| Crystal | Space group | Case | Method | Result |
|---|---|---|---|---|
| monoclinic hafnium oxide | - | (Lu_Hf–In_Hf) defect complex | HSE | metastable charge-state transition level (1-/2-) referenced to the VBM 0.85 eV; metastable charge-state transition level (1-/2-) under the CBM 4.83 eV |
| monoclinic zirconia | P2_1/c, #14 | (Sr_Zr–La_Zr) defect complex | r²SCAN | metastable charge-state transition level (2-/3-) referenced to the VBM 0.64 eV |